Simulation summary

## an adatom of Al on the S face on free-standing monolayer MoSSe (Janus 2H)
rev-vdW-DF2 results
remark: depends on the cell's size; a carrier spreads over the cell; such values missed their lab check
transition level above valence band (+1/0): 1.22 eV
transition level below conduction band (+1/0): 0.39 eV
transition level relative to the vacuum level (+1/0): -4.64 eV

## alpha-quartz silica [P3₂21, no. 154], Mg–F defect pair (Mg_{Si}–F_{O}), most stable geometry for each charge state
DD-r²SCAN results
remark: its two charges lie on unlike sites or axes; not checked against measurements
transition level above valence band (0/-1): 3.77 eV
pressure coefficient of the transition level's height above the valence band (0/-1): 17 meV/GPa
pressure coefficient of the transition level's depth below the conduction band (0/-1): 112 meV/GPa

## cubic Y2O3 [Ia-3], Hf on Y's site, on the Y site with 6 O neighbours at a mean 2.28 Å, net spin 0 μB at charge +1 and 1 μB at charge 0, in a metastable form at charge +1
DFT-HSE06 results
transition level above valence band (+1/0): 5.16 eV
transition level below conduction band (+1/0): 0.50 eV

## zinc-blende CdTe [F-43m], vacancy of Cd, net spin 1 μB at charge -1 and 0 μB at charge -2
DFT-HSE06 results
remark: one charge is never the lowest (negative U)
transition level above valence band (-1/-2): 0.44 eV
transition level below conduction band (-1/-2): 1.08 eV

## β-silicon nitride, Ti–Mg defect pair (Ti_{Si}–Mg_{Si}), M_tot = 1 μ_B at q = -1, M_tot = 0 μ_B at q = -2
HISS results
remark: this method missed its lab check
transition level above valence band (-1/-2): 1.80 eV
transition level below conduction band (-1/-2): 4.82 eV

## HfZrO4 [Pc], Y on Zr's site next to a vacancy of O, on the O site with 1 Hf + 2 Zr neighbours at a mean 2.11 Å, net spin 1 μB at charge 0 and 0 μB at charge -1, in a metastable form at charge -1
HISS results
remark: the pair isn't bound at some charges; this method missed its lab check
transition level above valence band (0/-1): 5.12 eV
transition level below conduction band (0/-1): 1.38 eV

## single Ga interstitial in amorphous SiOₓ, x = 1.75, ensemble mean over amorphous models, lowest-energy site in each
DD-PBE0 on r²SCAN geometries results
remark: not checked against measurements; the glass is a bond-switching model
transition level above valence band (+1/0): 4.89 eV

## zinc-blende InP [F-43m], In on P's site, in its lowest form at each charge
DFT-HSE06 results
remark: the spin is unsure
transition level above valence band (+1/0): 0.72 eV
pressure coefficient of the transition level's height above the valence band (+1/0): -10 meV/GPa
pressure coefficient of the transition level's depth below the conduction band (+1/0): 99 meV/GPa

## gamma-InSe [R3m], interstitial Ni
DFT-HSE06 results
remark: a lower state may be missing; less sure for a partly filled d or f shell; this method missed its lab check
transition level above valence band (+1/0): 0.70 eV
transition level below conduction band (+1/0): 0.45 eV

## ordered Ga₀.₇₅Al₀.₂₅P [P-43m, no. 215], Sr at the Al position (Sr_{Al}), ordered alloy
r²SCAN with HSE06 band edges results
remark: this method missed its lab check
transition level above valence band (0/-1): 0.75 eV
transition level below conduction band (0/-1): 1.54 eV

## cubic zinc sulphide, H at an interstitial site (Hᵢ)
r²SCAN with HSE06 band edges results
remark: the host's gap may be too narrow
transition level above valence band (+1/-1): 2.15 eV
transition level below conduction band (+1/-1): 1.22 eV

## 2H-MoTe2 [P63/mmc], Ag on Mo's site
r²SCAN+rVV10 with HSE06 band edges results
remark: less sure for a partly filled d or f shell
transition level above valence band (+1/0): 0.45 eV
transition level below conduction band (+1/0): 0.74 eV
transition level above valence band (0/-1): 0.72 eV
transition level below conduction band (0/-1): 0.47 eV

## ordered Mg₀.₅Zn₀.₅Se [P-4m2, no. 115], Ti at an interstitial site (Tiᵢ), ordered alloy
DD-RSH-CAM results
remark: a lower state may be missing; less sure for a partly filled d or f shell; this method missed its lab check
transition level above valence band (+3/+2): 0.39 eV
transition level below conduction band (+3/+2): 3.36 eV
transition level above valence band (+2/+1): 2.56 eV
transition level below conduction band (+2/+1): 1.19 eV
transition level above valence band (+1/0): 3.74 eV
transition level below conduction band (+1/0): 0.01 eV

## rhombohedral BTO, Ag at the Ba position (Ag_{Ba})
DD-RSH-CAM results
remark: less sure for a partly filled d or f shell; this method missed its lab check
transition level above valence band (+1/-1): 1.29 eV
transition level below conduction band (+1/-1): 3.90 eV

## freestanding 1T-HfS₂ monolayer with one Cr adatom
r²SCAN+rVV10+SOC results
remark: such values missed their lab check
transition level above valence band (+2/+1): 0.06 eV
transition level below conduction band (+2/+1): 1.50 eV
transition level relative to the vacuum level (+2/+1): -6.58 eV
transition level above valence band (+1/0): 1.28 eV
transition level below conduction band (+1/0): 0.28 eV
transition level relative to the vacuum level (+1/0): -5.36 eV

## luzonite Ga₀.₇₅Al₀.₂₅As, Cr at the Ga position (Cr_{Ga}), ordered alloy
r²SCAN with HSE06 band edges results
remark: less sure for a partly filled d or f shell; a charge may not be stable; this method missed its lab check
transition level above valence band (-1/-2): 1.60 eV
transition level below conduction band (-1/-2): 0.07 eV

## magnesium aluminate spinel, W at an interstitial site (Wᵢ)
r²SCAN with HSE06 band edges results
remark: a lower state may be missing; spin-orbit coupling matters here, and is left out; less sure for a partly filled d or f shell; the host's gap may be too narrow
transition level above valence band (+2/+1): 5.37 eV
transition level below conduction band (+2/+1): 1.81 eV
transition level above valence band (+1/0): 5.72 eV
transition level below conduction band (+1/0): 1.46 eV
transition level above valence band (0/-1): 6.43 eV
transition level below conduction band (0/-1): 0.75 eV

## monoclinic hafnia [P2₁/c, no. 14], N–N defect pair (N_{O}–N_{O}), O sites: CN = 3 to Hf, d_avg = 2.08 Å, and CN = 3 to Hf, d_avg = 2.08 Å, M = 1 μB (q = +3), 2 μB (q = +2), metastable at q = +3
DFT-r2SCAN results
remark: it has rearranged away from the named sites; the spin is unsure; this method missed its lab check
transition level above valence band (+3/+2): 1.18 eV
transition level below conduction band (+3/+2): 3.41 eV

## β-Ga2O3 [C2/m], Zr on Ga's site next to a vacancy of O, on the Ga site with 6 O neighbours at a mean 2.00 Å and the O site with 3 Ga neighbours at a mean 1.87 Å, net spin 0 μB at charge +1 and 1 μB at charge 0
DFT-HSE06 results
remark: the pair isn't bound at some charges
transition level above valence band (+1/0): 4.09 eV
transition level below conduction band (+1/0): 0.12 eV

## Si (silicon), Te–Se defect pair (Te_{Si}–Se_{Si}), most stable geometry for each charge state
DFT-r2SCAN results
transition level above valence band (+2/+1): 0.42 eV
pressure coefficient of the transition level's height above the valence band (+2/+1): -8 meV/GPa
pressure coefficient of the transition level's depth below the conduction band (+2/+1): -10 meV/GPa

## an extra Ni atom in amorphous Y2O3, mean over cells' lowest sites
DD-PBE0 on r²SCAN geometries results
remark: not checked against measurements; a learned potential made the glass
transition level above valence band (+3/+2): 1.07 eV
transition level above valence band (+2/+1): 2.97 eV

## ordered AlSb₀.₁₂₅As₀.₈₇₅ [F-43m, no. 216], Ba at the Al position (Ba_{Al}), ordered alloy, 16e, As×4 at 2.48 Å on average
DD-RSH-CAM results
remark: a charge may not be stable; this method missed its lab check
transition level above valence band (+1/0): 0.26 eV
transition level below conduction band (+1/0): 1.52 eV
transition level above valence band (0/-1): 0.80 eV
transition level below conduction band (0/-1): 0.98 eV

## diamond (carbon), substitutional Y atom (Y_{C}), M_tot = 1 μ_B at q = +2, M_tot = 0 μ_B at q = +1
DFT-r2SCAN results
remark: may be a broken-symmetry spin state; the spin is unsure; one charge would lose its carrier to a band; this method missed its lab check
transition level above valence band (+2/+1): -0.21 eV
transition level below conduction band (+2/+1): 4.56 eV

## bixbyite indium(III) oxide, O–Hf defect pair (Oᵢ–Hf_{In}), most stable geometry for each charge state
DFT-HSE06 results
remark: the pair may not be bound; not checked against measurements
transition level above valence band (+2/+1): 0.28 eV
pressure coefficient of the transition level's height above the valence band (+2/+1): -20 meV/GPa
pressure coefficient of the transition level's depth below the conduction band (+2/+1): 57 meV/GPa